Q: What does rev-vdW-DF2//r²SCAN+rVV10 give for the reaction H2(g) + CH3* → H* + CH4(g) (exchange with a surface group; the molecule's H atom bonds to the surface group's C atom, and the rest of the molecule stays on the surface) at a surface Ga atom on otherwise clean GaAs(111)A-2×2 (a neighbouring As bears H, 1.66 nm² cell) (remark: not checked against measurements)?
A: The energy barrier measured from the adsorbed state is 1.45 eV, the transition-state energy relative to the separated reactants is 1.40 eV, the reverse activation energy from the adsorbed products is 1.82 eV and the ΔE‡_overall, largest rise from any state to a subsequent one, desorption step included is 1.45 eV.

Q: What does r²SCAN+rVV10 give for the reaction B(CH3)3(g) → B(CH3)2* + CH3* (dissociative adsorption; B(CH3)2 goes to the Si rest atom and CH3 to the Si adatom) at an adatom and the nearest rest atom (bare Si and bare Si) on clean Si(111)-2×2 with adatoms (1.54 nm² cell) (remark: this method missed its lab check on barriers)?
A: The energy barrier measured from the adsorbed state is 0.83 eV, the transition-state energy relative to the separated reactants is 0.19 eV, the activation energy of the reverse reaction is 1.94 eV and the ΔE‡_overall, largest rise from any state to a subsequent one is 0.83 eV.